DFT results

formula  symmetry  case  theory  remark  ⁹¹Zr isotropic hyperfine coupling constant [MHz]
monoclinic ZrO2  P2_1/c  vacant oxygen site complexed with oxygen-site chlorine (Va_{O}–Cl_{O}), charge +2, spin 1/2, on the O site with 3 Zr at a mean 2.09 Å and the O site with 3 Zr at a mean 2.09 Å, about C1 symmetry, nucleus: Zr with 6 O at 2.03 to 2.28 Å, 3.48 Å from the atom with the most spin  PBEsol on HSE06 geometries  hardly checked against measurements for such a metal; much of the isotropic part may be the PAW potential's error; the isotropic part is numerically unsure by about 3 MHz; the orbital term is left out, and may be large; the isotropic part lacks core polarization  -57.4
HfZrO4  Pc  oxygen-site sulfur (S_{O}), polar orthorhombic phase, Hf and Zr in alternate (001) planes, charge +3, spin 1/2, on the O site with 2 Hf and 1 Zr at a mean 2.11 Å, about C1 symmetry, nucleus: Zr with 7 O at 1.97 to 2.37 Å, 4.38 Å from the atom with the most spin  r2SCAN on HSE06 geometries  this charge is never the stable one; the isotropic part is numerically unsure by about 3 MHz; the isotropic part lacks core polarization; in a test radical the isotropic part was over 25% off the all-electron value  -4.62